Task: estimate the PBEsol result for a BaCu2As2(101) slab [I4/mmm] (d_slab = 3.9 Å).
Answer: electronic density of states near the Fermi level (within about 0.2 eV) 0.367 states/eV per atom

Q: What does r2SCAN give for the (0001) surface of η-TiNi3 [P63/mmc] (14.4 Å film) (remark: doubtful)?
A: The electronic density of states near the Fermi level (within about 0.2 eV) is 0.358 states/eV per atom.

Task: estimate the r2SCAN result for a β1-NiZn(110) slab (d_slab = 3.8 Å).
Answer: electronic density of states near the Fermi level (within about 0.2 eV) 0.512 states/eV per atom

Task: estimate the LDA result for GeSi4C [Imm2].
Answer: electronic density of states near the Fermi level (within about 0.2 eV) 0.050 states/eV per atom

Task: estimate the r2SCAN result for a gold(111) slab (d_slab = 21.2 Å).
Answer: electronic density of states near the Fermi level (within about 0.2 eV) 0.279 states/eV per atom

Q: What does PW91 give for a TiNiGe2(100) slab [Pmn21] (d_slab = 7.7 Å)?
A: The electronic density of states near the Fermi level (within about 0.2 eV) is 0.615 states/eV per atom.

Q: What does PBE give for the (0001) surface of Mn3Sn [P63/mmc] (6.4 Å film)?
A: The electronic density of states near the Fermi level (within about 0.2 eV) is 1.113 states/eV per atom, the electron spin polarization in an energy window around EF is -8.89 % and the largest atomic spin magnetic moment is 2.882 Bohr magnetons.

Task: estimate the PBE+D3(BJ) result for an atomically thin sheet of vanadium(III) chloride [R-3] (1 layer thick).
Answer: electronic density of states near the Fermi level (within about 0.2 eV) 0.981 states/eV per atom, electron spin polarization in an energy window around EF 100 % and largest atomic spin magnetic moment 1.849 Bohr magnetons

Task: estimate the LDA result for an atomically thin sheet of ZrSnS2Se2 [Pm] (thickness of 2 layers).
Answer: electronic density of states near the Fermi level (within about 0.2 eV) 0.192 states/eV per atom

Q: What does PBEsol give for a (111)-cut slab of cobalt disilicide (around 12 Å in thickness)?
A: The electronic density of states near the Fermi level (within about 0.2 eV) is 0.518 states/eV per atom.

Q: What does PBE give for a (11-20)-cut slab of LiPd (around 10 Å in thickness) (remark: doubtful)?
A: The electronic density of states near the Fermi level (within about 0.2 eV) is 0.354 states/eV per atom.

Task: estimate the PBE result for a Fe2CoNi(100) slab [Imm2] (d_slab = 4.9 Å).
Answer: electronic density of states near the Fermi level (within about 0.2 eV) 0.898 states/eV per atom, electron spin polarization in an energy window around EF -63.69 % and largest atomic spin magnetic moment 2.894 Bohr magnetons

Task: estimate the PBEsol result for the (010) surface of Pt4GeSi [C2/m] (6.0 Å film).
Answer: electronic density of states near the Fermi level (within about 0.2 eV) 0.333 states/eV per atom

Q: What does PBEsol+D3 give for LiBC5 [Amm2]?
A: The electronic density of states near the Fermi level (within about 0.2 eV) is 0.022 states/eV per atom.

Task: estimate the WC result for an AuCuSn2(10-10) slab [P-3m1] (d_slab = 7.3 Å).
Answer: electronic density of states near the Fermi level (within about 0.2 eV) 0.622 states/eV per atom

Task: estimate the LDA result for an atomically thin sheet of 1T-titanium diselenide [P-3m1] (thickness of 3 layers).
Answer: electronic density of states near the Fermi level (within about 0.2 eV) 0.320 states/eV per atom